First-principles data

formula & symmetry & method & ⟨d⟩ from the Ba site to its 5 NNs [Å] \\
\hline
Ba$_6$S$_5$ & C2/m & DFT (r2SCAN) & 3.208 \\